Calculated properties

| Formula | Symmetry | Functional | Result |
|---|---|---|---|
| TlBiCu$_{4}$W$_{2}$O$_{12}$ | P2$_{1}$2$_{1}$2$_{1}$ | r2SCAN+U | modulus of elasticity in shear 33 GPa; Young's modulus E 80 GPa |
| CdIn (01$\bar{1}$2) | R$\bar{3}$m | r2SCAN+rVV10 | E$_{surf}$ 0.56 J/m^2 |